DFT results

PBE0-D3(BJ)//ωB97X-D3(BJ) predicts that the gas-phase ion-pair formation e⁻ + Cu(acac)(N2) → Cu(N2)⁺ + acac⁻ + e⁻ (acac: acetylacetonato) (remark: not checked against measurements) has a 0 K thermochemical limit for the reaction of 8.25 eV.

r²SCAN predicts that beryllium- and tin-codoped wurtzite AlN, with 8.33% and 8.33% of cation sites occupied, respectively (cell and ions relaxed to zero stress, one Al40Be4Sn4N48 SQS cell, single ferroelectric domain) (remark: not checked against measurements) has a C11 of 381 GPa, a C12 of 131 GPa, a C13 of 105 GPa, a C33 of 353 GPa and a C44 of 114 GPa.

harmonic transition-state theory on optB88-vdW//rev-vdW-DF2 predicts that loss of one Cl atom from adsorbed SiClF3 to the surface, forming SiF3* and Cl*, on Si-terminated Mo5Si3(110) (remark: the same calculation in rev-vdW-DF2 missed its lab check on barriers) has a log10 of the forward rate constant in s⁻¹ at 200 °C of 6.3, a log10 of the forward rate constant in s⁻¹ at 300 °C of 7.2, a log10 of the forward rate constant in s⁻¹ at 400 °C of 7.9, a log10 of the reverse rate constant in s⁻¹ at 300 °C, per site at unit coverages of -3.8 and a log10 of the reactive uptake coefficient per gas-surface collision at T = 300 °C of -5.6.

HSE06 on r2SCAN geometries predicts that an O atom (bonded to 1 In, 1 Ga and 2 Zn at 1.83 to 2.23 Å) in amorphous-phase InGaZnO4 (quenched sample no. 8, free of defects) (remark: such values missed their lab check; a learned potential made the glass) has an oxygen-17 quadrupolar coupling C_Q of 3.22 MHz.

r²SCAN gives substitutional B on the Ga site neighboring substitutional F on the N site in hexagonal gallium mononitride (q = +2, point group Cs) an average distance between the defect B atom and 3 neighboring N atoms of 1.527 Å, an average distance between the defect F atom and 3 neighboring Ga atoms of 2.094 Å and a total spin magnetic moment of 0 Bohr magnetons.

r2SCAN+rVV10//rev-vdW-DF2 predicts that loss of one H atom from adsorbed CH2C(CH2)NH2 to the surface, forming CH2C(CH2)NH* and H*, on Si-terminated NiSi2(111) (remark: the same calculation in rev-vdW-DF2 missed its lab check) has an Ea from the adsorbed reactant of 0.81 eV.

rev-vdW-DF2 predicts that the reaction CHCHCHC* → CCHCHC* + H* on N/Ti-terminated TiN(100) has a d(C–H) at the transition state for the bond being cleaved of 1.76 Å, an absolute value of the transition-state imaginary frequency, frozen slab of 703 1/cm, a Bader charge on the adsorbate in the transition state (net) of -0.71 e and a ZPE difference between transition state and initial state of -0.15 eV.

RPBE//r2SCAN+rVV10 gives the etch step (*Ge)(*GeH)GeF2 + HCl(g) → (*Ge)GeClF2 + *GeH2 (HCl breaking the Ge-Ge chain bond; once the site has reacted with 1 HF) on H-covered Ge(110) with one adatom bound to each topmost Ge (computational cell spanning 1.36 nm² in the surface plane) (remark: r2SCAN+rVV10 missed its lab check on barriers) an activation energy from the adsorbed state of 1.67 eV, a transition-state energy minus the sum of the isolated reactant energies of 1.63 eV and a reverse activation energy of 0.70 eV.

r2SCAN with semicore states predicts that an O atom (bonded to 1 Ga and 2 Zn at 1.84 to 1.94 Å) in amorphous oxide with a metal composition of In:Ga:Zn = 1:3:2 (quenched sample no. 2, free of defects) (remark: such values missed their lab check; a learned potential made the glass) has an oxygen-17 quadrupolar coupling C_Q of 3.84 MHz.

scalar-relativistic CCSD(T) gives the isolated neutral H–O diatomic system (lowest-energy state found, zero impact parameter, as a function of c.m. collision energy) (remark: not checked against measurements) an apsis of the collision at 1000 eV of 0.0765 Å.

optB86b-vdW on r2SCAN geometries predicts that Mo migration by the vacancy mechanism in HfN (Fm-3m) (on Hf's site, paired with a vacancy of Hf) (remark: not checked against measurements; activation energies built on it missed their lab check) has a migration barrier in all three dimensions of 4.35 eV and a peak energy of the highest impurity–vacancy exchange step, measured from the most strongly bound impurity–vacancy pair of 4.35 eV.

r2SCAN with HSE06 band edges gives substitutional Cl on the O site in rutile titanium(IV) oxide (P42/mnm, No. 136) (each chemical potential set to the energy per atom of the pure element) (remark: not converged with the cell's size; not checked against measurements) a formation energy (EF = Eg/2) of 2.50 eV and a favored charge state for the Fermi level at the gap center of 1 e.

transition-state theory on r2SCAN+rVV10 with PBEsol's prefactor gives one Mo adatom on the Ti(0001) surface biaxially compressed by 1.5% (remark: not checked against measurements; functionals disagree on its spin; only a scale, as the barrier is under 3 kT) a rate constant k_hop(25 °C) per path, easiest direction of 7.3e+11 s⁻¹, a rate constant k_hop(100 °C) per path, easiest direction of 8.7e+11 s⁻¹, a rate constant k_hop(250 °C) per path, easiest direction of 1.1e+12 s⁻¹ and a rate constant k_hop(400 °C) per path, easiest direction of 1.2e+12 s⁻¹.

HSE predicts that substitutional S on the O site in tetragonal lead(II) titanate (P4mm, No. 99) (at the 1b position with 1 titanium neighbors averaging 1.76 Å away, atoms exchanged with the elements in their pure form) (remark: an unsure finite-size correction; not checked against measurements) has a formation energy at the VBM for charge state +6 of -0.13 eV.

BEEF-vdW on rescaled rev-vdW-DF2 geometries gives one H atom filling a monovacancy 2.2 Å beneath the Ir(111) surface (H sits at the side of the vacancy, whose formation is included) (remark: the same calculation in rev-vdW-DF2 missed its lab check on pure metals) a substitution energy (H taken from gaseous ½ H2, Ir returned to solid Ir) of 1.53 eV and a solute segregation energy (zero at the corresponding site 4.4 Å deep, negative where this site is more stable) of -0.70 eV.

ωB97M-V//PBE0-D3(BJ) gives the gas-phase reaction Mo(CO)5(CNMe) → Mo(CO)5 + CNMe (CNMe: methyl isocyanide) (remark: this method missed its lab check) a bond dissociation enthalpy (BDE) at 298 K of 171.2 kJ/mol, a Gibbs free energy of reaction at 298 K and 1 bar of 125 kJ/mol, a Gibbs free energy of reaction at 500 K and 1 bar of 91 kJ/mol and a Gibbs free energy of reaction at 700 K and 1 bar of 57 kJ/mol.